First-principles data

At the r2SCAN level, Li4Ag2Sb4S9 in C2/m, No. 12 shows a net magnetic moment of 0.00 μB per atom.
At the r2SCAN level, Ir3TeI3Br4 in P3m1, No. 156 shows a net magnetic moment of 0.00 μB per atom.
According to r2SCAN, SrSi(PO4)2 in C2/m has a net magnetic moment of 0.00 μB per atom.
At the r²SCAN+U level, LiV2O4 in P2/m, No. 10 shows a net magnetic moment of 0.43 μB per atom.
At the r2SCAN level, HgS2O7 in P2_1, No. 4 shows a net magnetic moment of 0.00 μB per atom.
According to r²SCAN+D4, Au3IBr in Cmcm, No. 63 has a net magnetic moment of 0.00 μB per atom.
According to r2SCAN, Li3CeAs2 in P-3m1, No. 164 (remark: the magnetic order is undecided) has a net magnetic moment of 0.00 μB per atom.
According to r²SCANh, MgBe2H6 in Cm, No. 8 has a net magnetic moment of 0.00 μB per atom.
According to r2SCAN, Cu7O6 in R-3m, No. 166 has a net magnetic moment of 0.00 μB per atom.
At the r2SCAN level, CeCd in P4/mmm, No. 123 shows a net magnetic moment of 0.00 μB per atom.
At the PBE level, ScNiBN in P4/nmm, No. 129 shows a net magnetic moment of 0.00 μB per atom.
According to r2SCAN, Si3O5(OH)2 in C2, No. 5 has a net magnetic moment of 0.00 μB per atom.
At the r2SCAN level, CeMnAsO in P4/nmm shows a net magnetic moment of 0.00 μB per atom.
At the r2SCAN level, ThIn in Cmcm, No. 63 (remark: the magnetic order is undecided) shows a net magnetic moment of 0.17 μB per atom.
According to r2SCAN, NaY(CO3)2 in P-42m has a net magnetic moment of 0.00 μB per atom.
At the r2SCAN level, beta-lithium thiophosphate shows a net magnetic moment of 0.00 μB per atom.
At the HSEsol level, KLiSnAs2 in I-4m2 shows a net magnetic moment of 0.00 μB per atom.
According to r²SCAN+U, iron(III) fluoride in R32, No. 155 has a net magnetic moment of 0.25 μB per atom.
According to PBE, CeCo4B in P6/mmm, No. 191 has a net magnetic moment of 0.39 μB per atom. In experiments on CeCo4B (P6/mmm), the saturation moment per atom is 0.183 μB (CeCo4B type).
At the r2SCAN level, NaCaSb in F-43m shows a net magnetic moment of 0.00 μB per atom.
At the HSEsol level, monoclinic thallium gallium disulfide shows a net magnetic moment of 0.00 μB per atom.
At the HSE06 level, NaLiTiO3 in C2/c shows a net magnetic moment of 0.00 μB per atom.
At the r2SCAN level, WReIrB6 in Cm, No. 8 shows a net magnetic moment of 0.00 μB per atom.
At the r²SCAN+U level, MnNbF6 in Fm-3m, No. 225 shows a net magnetic moment of 0.00 μB per atom.